{"formula": "clean Si(100)-p(2×2) (buckled dimers) + 5.1 HCl/nm²", "case": "recoil ejection of SiHCl from the surface, COM kick to SiHCl along the outward normal, 2 Si-Si bonds to slab, group's Si at depth 1.93 Å from topmost atom, A_cell = 1.18 nm², T = 0 K", "xc": "DFT-r2SCAN", "remark": "Bader's method divides the host's own bonds unreliably", "pre-kick Bader charge of the kicked Si [e]": 1.31, "average QTAIM charge of the Si atoms directly bonded to it before the impulse [e]": -0.03}